Calculated properties

| Formula | Case | Functional | Remark | Fermi level above the amorphous InGaZnO$_{4}$ VBM at which charge states +4 and +3 have equal formation energy [eV] |
|---|---|---|---|---|
| V_O with added N near the a-SiO$_{2}$/a-InGaZnO$_{4}$ interface | 0.8 angstroms inside the InGaZnO$_{4}$ (amorphous) from interface 1 | r2SCAN meta-GGA | one site in one model; the glass itself may hold the carrier; the passivant doesn't stay bonded at the defect; includes a wider rearrangement of the stack; an unsure charge correction; its depth differs with its charge; the same calculation in HSE06 missed its lab check | 0.94 |